DFT results

* CaFe2O4-type BaLa<sub>2</sub>O<sub>4</sub>: a search for surface states (r2SCAN) calculated extent of unoccupied surface states into the band gap 0.22 eV, calculated energy by which filled surface states extend into the bandgap 0.17 eV, calculated total in-gap energy width of surface states 0.38 eV
* Bi2Te2O7 in C2/m: a search for surface states (r2SCAN) calculated extent of unoccupied surface states into the band gap 0.02 eV, calculated energy by which filled surface states extend into the bandgap 0.00 eV, calculated total in-gap energy width of surface states 0.02 eV
* AlAsGaP in R3m: a search for surface states (r2SCAN) (remark: may differ on a face or cut of like energy) calculated extent of unoccupied surface states into the band gap 0.35 eV, calculated energy by which filled surface states extend into the bandgap 0.00 eV, calculated total in-gap energy width of surface states 0.35 eV
* In2GeTe in I-42d: a search for surface states (r2SCAN) (remark: may differ on a face or cut of like energy; a narrow gap among heavy atoms, without spin-orbit coupling) calculated extent of unoccupied surface states into the band gap 0.00 eV, calculated energy by which filled surface states extend into the bandgap 0.00 eV, calculated total in-gap energy width of surface states 0.00 eV
* GeP<sub>4</sub>SiZn<sub>2</sub> in I-4: a search for surface states (r2SCAN) (remark: may differ on a face or cut of like energy) calculated extent of unoccupied surface states into the band gap 0.55 eV, calculated energy by which filled surface states extend into the bandgap 0.00 eV, calculated total in-gap energy width of surface states 0.55 eV
* BaIn<sub>2</sub>Sb<sub>4</sub> in Pnma: a search for surface states (r2SCAN+rVV10) (remark: a narrow gap among heavy atoms, without spin-orbit coupling) calculated extent of unoccupied surface states into the band gap 0.00 eV, calculated energy by which filled surface states extend into the bandgap 0.00 eV, calculated total in-gap energy width of surface states 0.00 eV
* AsCdP in Pna2<sub>1</sub>: a search for surface states (r2SCAN) (remark: may differ on a face or cut of like energy) calculated extent of unoccupied surface states into the band gap 0.00 eV, calculated energy by which filled surface states extend into the bandgap 0.00 eV, calculated total in-gap energy width of surface states 0.00 eV
* ordered In<sub>0.25</sub>Ga<sub>0.75</sub>N in Cm: a search for surface states (r2SCAN) (remark: may differ on a face or cut of like energy) calculated extent of unoccupied surface states into the band gap 0.22 eV, calculated energy by which filled surface states extend into the bandgap 0.48 eV, calculated total in-gap energy width of surface states 0.70 eV
* orthorhombic AgInS<sub>2</sub>: a search for surface states (r2SCAN) (remark: may differ on a face or cut of like energy) calculated extent of unoccupied surface states into the band gap 0.00 eV, calculated energy by which filled surface states extend into the bandgap 0.00 eV, calculated total in-gap energy width of surface states 0.00 eV
* wurtzite-stannite Cu<sub>2</sub>MgSe<sub>4</sub>Si: a search for surface states (r2SCAN) calculated extent of unoccupied surface states into the band gap 0.00 eV, calculated energy by which filled surface states extend into the bandgap 0.00 eV, calculated total in-gap energy width of surface states 0.00 eV
* Ga<sub>2</sub>InP<sub>3</sub> in Cc: a search for surface states (r2SCAN) (remark: may differ on a face or cut of like energy) calculated extent of unoccupied surface states into the band gap 0.31 eV, calculated energy by which filled surface states extend into the bandgap 0.00 eV, calculated total in-gap energy width of surface states 0.31 eV
* Be<sub>2</sub>GeP<sub>4</sub>Si in I-4: a search for surface states (r2SCAN) calculated extent of unoccupied surface states into the band gap 0.32 eV, calculated energy by which filled surface states extend into the bandgap 0.00 eV, calculated total in-gap energy width of surface states 0.32 eV